DFT results

Crystal, Space group, Theory, ER of the wire-grid polarizer (WGP) at 365 nm [dB], Wire-grid polarizer transmittance at 365 nm [%]
Pt₃Nd₇, "P6₃mc, no. 186", "Meep, on r²SCAN", 19.9, 64